First-principles data

## rhombohedral As2 Ga1 Sb1 in R3m, #160
GGA-PBEsol results
V/N: 27.9 Å³/atom

## rhombohedral Fe1 O3 Sc1 in R32, #155, external pressure of 4 GPa
GGA-PBEsol results
magnetic moment per atom: 0.00 μB/atom

## monoclinic Al1 Ga1 In1 O6 Sc1 in Cm, #8
TASK results
remark: doubtful
harmonic average of the effective mass of holes over crystal directions: 2.199 mₑ

## monoclinic Al3 Ga1 O6 in Cm, #8, ε_biax = +4.5% in the (010) plane, all other strains zero
GGA-PBE results
remark: without LO-TO splitting
highest Γ-point phonon frequency: 717 1/cm